{"compound": "Zr3Ni4Si2", "space_group": "P31m", "system": "neutral Ni vacancy (12-fold site), 27-atom cell", "method": "BEEF-vdW", "electronic DOS in a window of about ±0.4 eV centered on the Fermi energy [states/eV per atom]": 0.789}
{"compound": "MgPd2In", "space_group": "P4/mmm", "method": "r2SCAN meta-GGA", "electronic DOS in a window of about ±0.4 eV centered on the Fermi energy [states/eV per atom]": 0.374, "G_H [GPa]": 31.17, "Young's modulus (Voigt–Reuss–Hill average) [GPa]": 86.25, "isotropic Poisson ratio (VRH)": 0.384, "longitudinal wave velocity of the polycrystalline aggregate [km/s]": 4.335, "transverse sound velocity v_t of the polycrystalline aggregate [km/s]": 1.884}
{"compound": "Mn3FeB4", "space_group": "Pm", "method": "GGA-PBEsol", "electronic DOS in a window of about ±0.4 eV centered on the Fermi energy [states/eV per atom]": 0.554, "spin polarisation of the electronic states near the Fermi level [%]": -10.13, "G_H [GPa]": 186.3, "Young's modulus (Voigt–Reuss–Hill average) [GPa]": 460.7, "maximum site-projected spin moment [Bohr magnetons]": 1.800, "isotropic Poisson ratio (VRH)": 0.237}
{"compound": "Pt10CuAg", "space_group": "Cm", "method": "TM", "electronic DOS in a window of about ±0.4 eV centered on the Fermi energy [states/eV per atom]": 1.373}
{"compound": "Sr3Ti2O6", "space_group": "I4/mmm", "method": "BLYP", "electronic DOS in a window of about ±0.4 eV centered on the Fermi energy [states/eV per atom]": 0.457}
{"compound": "Ba2NiSbO6", "space_group": "Fm-3m", "system": "Si substitutional on Sb, on 1 of 4 sublattice sites", "method": "HSE06 hybrid DFT", "electronic DOS in a window of about ±0.4 eV centered on the Fermi energy [states/eV per atom]": 0.136}
{"compound": "TiSi2NbC4", "space_group": "P3m1", "system": "neutral Nb vacancy, 32-atom cell", "method": "r²SCAN+rVV10", "electronic DOS in a window of about ±0.4 eV centered on the Fermi energy [states/eV per atom]": 0.181}
{"compound": "Ti3Mo3Ge2Si", "space_group": "P31m", "method": "GGA-PBEsol", "electronic DOS in a window of about ±0.4 eV centered on the Fermi energy [states/eV per atom]": 0.787}
{"compound": "rocksalt scandium phosphide", "system": "neutral vacant Sc site, simulation box of 32 atoms", "method": "r2SCAN meta-GGA", "electronic DOS in a window of about ±0.4 eV centered on the Fermi energy [states/eV per atom]": 0.220}
{"compound": "Hf2ZrTiN4", "space_group": "P3m1", "system": "S substitutional on N (next to 6 Hf), on 1 of 16 sublattice sites", "method": "DFT-LDA", "electronic DOS in a window of about ±0.4 eV centered on the Fermi energy [states/eV per atom]": 0.317}
{"compound": "CaZn2GaAl", "space_group": "I-4m2", "method": "HISS", "electronic DOS in a window of about ±0.4 eV centered on the Fermi energy [states/eV per atom]": 0.285}
{"compound": "MgTi2Ni3", "space_group": "P4/mmm", "method": "OFR2", "electronic DOS in a window of about ±0.4 eV centered on the Fermi energy [states/eV per atom]": 0.908}
{"compound": "Sc2Ru12P7", "space_group": "P-6", "system": "neutral vacant Sc site (15-fold site), simulation box of 42 atoms", "method": "HSEsol", "electronic DOS in a window of about ±0.4 eV centered on the Fermi energy [states/eV per atom]": 0.381}
{"compound": "BaScSi", "space_group": "P4/nmm", "system": "Al substitutional on Si, on 1 of 8 sublattice sites", "method": "r2SCAN meta-GGA", "electronic DOS in a window of about ±0.4 eV centered on the Fermi energy [states/eV per atom]": 0.766}
{"compound": "Ba2Au4ZnGe3", "space_group": "P-4m2", "system": "Sb substitutional on Ge (4-fold site), 16.7% Sb-doped", "method": "optB88-vdW", "electronic DOS in a window of about ±0.4 eV centered on the Fermi energy [states/eV per atom]": 0.447}
{"compound": "UAu2Al2", "space_group": "Cmme", "system": "Lu substituting for U, 1 in 6", "method": "GGA-PBEsol", "remark": "not the ground state", "electronic DOS in a window of about ±0.4 eV centered on the Fermi energy [states/eV per atom]": 1.462, "spin polarisation of the electronic states near the Fermi level [%]": 63.85, "net spin magnetic moment per cell [Bohr magnetons]": 12.09, "maximum site-projected spin moment [Bohr magnetons]": 2.220}
{"compound": "Hf2NbS3Te3", "space_group": "P3m1", "system": "Bi substitutional on Te (site 2 of 3), on 1 of 12 sublattice sites", "method": "r²SCAN+rVV10", "electronic DOS in a window of about ±0.4 eV centered on the Fermi energy [states/eV per atom]": 0.427}
{"compound": "NpB2 (neptunium diboride)", "space_group": "P6/mmm", "system": "neutral interstitial H atom, simulation box of 24 atoms", "method": "OFR2", "electronic DOS in a window of about ±0.4 eV centered on the Fermi energy [states/eV per atom]": 0.857, "spin polarisation of the electronic states near the Fermi level [%]": 11.47, "net spin magnetic moment per cell [Bohr magnetons]": 1.626, "maximum site-projected spin moment [Bohr magnetons]": 2.073}
{"compound": "LaRhIn", "space_group": "P31m", "system": "neutral La antisite on the In site, simulation box of 27 atoms", "method": "r²SCAN+SOC", "electronic DOS in a window of about ±0.4 eV centered on the Fermi energy [states/eV per atom]": 0.690}
{"compound": "L12 VCo3", "system": "As substitutional on vanadium, on 1 of 8 sublattice sites", "method": "r2SCAN meta-GGA", "electronic DOS in a window of about ±0.4 eV centered on the Fermi energy [states/eV per atom]": 0.813}
{"compound": "Sc4CSeS2", "space_group": "I4/mmm", "method": "DFT-LDA", "electronic DOS in a window of about ±0.4 eV centered on the Fermi energy [states/eV per atom]": 0.337}
{"compound": "TaTi15Ru12Cu4", "space_group": "Fmmm", "method": "r²SCAN+SOC", "electronic DOS in a window of about ±0.4 eV centered on the Fermi energy [states/eV per atom]": 0.546}
{"compound": "WFe4Zn", "space_group": "F-43m", "method": "GGA-PBEsol", "electronic DOS in a window of about ±0.4 eV centered on the Fermi energy [states/eV per atom]": 0.958, "spin polarisation of the electronic states near the Fermi level [%]": -11.59, "maximum site-projected spin moment [Bohr magnetons]": 1.535}
{"compound": "PuCl3 (plutonium trichloride)", "space_group": "P63/m", "system": "neutral interstitial He atom, simulation box of 24 atoms", "method": "r2SCAN meta-GGA", "remark": "doubtful", "electronic DOS in a window of about ±0.4 eV centered on the Fermi energy [states/eV per atom]": 0.751, "spin polarisation of the electronic states near the Fermi level [%]": 100}